DFT results

* reaction MoO2(NH2)(g) + e⁻ → MoO2⁺(g) + NH2⁻(g) + e⁻: B2GP-PLYP-D3(BJ)//ωB97X-D3(BJ) (remark: not checked against measurements; spin-contaminated) thermochemical threshold energy at 0 K 12.19 eV
* gas-phase dissociative ionization e⁻ + MoOCl(NEt2) → MoCl(NEt2)⁺ (rearranged) + O + 2 e⁻: PBE0-D3(BJ)//ωB97X-D3(BJ) (remark: not checked against measurements; a ground state's spin is unsure) thermochemical threshold energy at 0 K 12.87 eV
* process SiFCl(g) + e⁻ → SiCl(g) + F⁺(g) + 2e⁻: ωB97M-V//ωB97X-D3(BJ) (remark: not checked against measurements) thermochemical threshold energy at 0 K 23.84 eV
* the gas-phase dissociative ionization e⁻ + SiMe3I → SiMe2I + CH3⁺ + 2 e⁻: CCSD(T)//ωB97X-D3(BJ) (remark: not checked against measurements) thermochemical threshold energy at 0 K 13.68 eV